Calculated properties

Calculations on CaAu5 in F-43m with PBE+D3(BJ) (remark: doubtful: it includes the strain energy of another functional's geometry) yield an energy of formation of -0.4 eV/atom. With PET-OMat-S (machine-learned potential), we obtain for SiGe in P-3m1 (+1% biaxial strain in the (0001) plane) an energy relative to the unstrained cell of 2.466 meV/atom and a mean in-plane stress, positive in tension of 1.763 GPa.